[ωB97M-V//r²SCAN+rVV10] aniline adsorbed on hydroxylated bixbyite In2O3(111), with 3.4 bridging OH per nm², coverage 0.56 per nm², intact (remark: not checked against measurements; a bond of the surface opens): energy of adsorption, negative when adsorption is favorable = -1.70 eV
[PBE0-D3(BJ)] gas-phase reaction GaCl3(OH2) → GaCl3 + H2O (remark: this method missed its lab check): enthalpy of bond dissociation at 298 K = 76.4 kJ/mol, ΔS of reaction at T = 298 K and p = 1 bar = 125 J/(mol K)